DFT results

MnAl₃ (I4/mmm, #139) / r2SCAN / maximum local magnetic moment: 2.96 μB / saturation magnetisation μ_0M_s: 0.00 T / magnitude of the spin polarisation P at the Fermi energy: 0.00 % / lowest energy among non-FM spin configurations, referenced to FM: -47 meV per magnetic atom
CuZn₃₅O₃₆ (P3m1, #156) / r2SCAN (remark: the magnetic order is undecided) / maximum local magnetic moment: 0.67 μB / saturation magnetisation μ_0M_s: 0.01 T / lowest energy among non-FM spin configurations, referenced to FM: 0.0 meV per magnetic atom
Bi₈FeSb₃S₁₆Br₄ (P-1, #2) / r²SCAN+rVV10 / maximum local magnetic moment: 3.75 μB / saturation magnetisation μ_0M_s: 0.00 T / lowest energy among non-FM spin configurations, referenced to FM: -6 meV per magnetic atom
Sc₁₁W₁₂MoO₄₈ (P2/m, #10) / r²SCAN+U (remark: the magnetic order is undecided) / maximum local magnetic moment: 1.72 μB / saturation magnetisation μ_0M_s: 0.21 T / lowest energy among non-FM spin configurations, referenced to FM: 0.0 meV per magnetic atom